First-principles data

compound & space group & case & functional & remark & result \\
\hline
HfPtS$_{4}$ & P2/m & - & LDA & - & hole effective mass (harmonic mean over directions) 0.584 m_e \\
AuBr (gold monobromide) & P4$_{2}$/ncm & -2.4% equibiaxial strain in (001) & PBE+D3 & doubtful & hole effective mass (harmonic mean over directions) 0.769 m_e \\
TiOF$_{2}$ (titanium oxydifluoride) & P4/mmm & at p = 4.5 GPa & LDA & - & hole effective mass (harmonic mean over directions) 0.547 m_e \\
AlB$_{3}$N$_{3}$P & Pmm2 & - & LDA & doubtful & hole effective mass (harmonic mean over directions) 0.466 m_e \\
Zn4Sn2SiGeN8 & P1 & -1% biaxial strain in the (001) plane & PBE & - & hole effective mass (harmonic mean over directions) 0.444 m_e; strain energy 2.454 meV/atom; direction-averaged in-plane stress σ$_{ip}$ (positive for tension) -3.034 GPa \\
InAlN$_{2}$ & P3m1 & under uniaxial strain of +2.25% in the [1-100] direction, other dimensions fixed & PBEsol & - & hole effective mass (harmonic mean over directions) 0.383 m_e; strain energy 4.913 meV/atom; applied uniaxial stress (σ > 0 for tension) 5.723 GPa \\
SrPbTi$_{2}$O$_{6}$ & P4/mmm & -2% equibiaxial strain in (001) & LDA & - & hole effective mass (harmonic mean over directions) 0.717 m_e; strain energy 13.23 meV/atom; direction-averaged in-plane stress σ$_{ip}$ (positive for tension) -9.175 GPa \\
YNbO4 & P-4m2 & at 3 GPa & revPBE & doubtful: the k-points may have missed a band edge, or a crossing of bands & hole effective mass (harmonic mean over directions) 1.585 m_e \\
CdI$_{2}$ (cadmium(II) iodide) & - & atomically thin sheet, +2% in-plane biaxial strain & LDA & - & hole effective mass (harmonic mean over directions) 0.655 m_e; strain energy 4.461 meV/atom; average in-plane stress (tensile positive) 0.737 N/m \\
Na$_{4}$Au$_{2}$SbAs & Amm2 & -1.5% equibiaxial strain in (100) & PBEsol & doubtful: the gap is so narrow that the bands may be inverted & hole effective mass (harmonic mean over directions) 0.248 m_e \\
rock-salt cesium bromide & Fm-3m & - & PBE+D3(BJ)+SOC & doubtful & hole effective mass (harmonic mean over directions) 1.524 m_e \\
In$_{8}$HfSiO$_{16}$ & P-1 & at p = 6 GPa & PBE & doubtful & hole effective mass (harmonic mean over directions) 3.863 m_e \\